Computed values

LDA (VWN) gives magnesium zinc oxide (MgZn3O4) (space group Pm-3m) (remark: doubtful: it includes the strain energy of another functional's geometry) a mixing enthalpy with respect to Fm-3m MgO and Fm-3m ZnO of -6.804 meV/atom.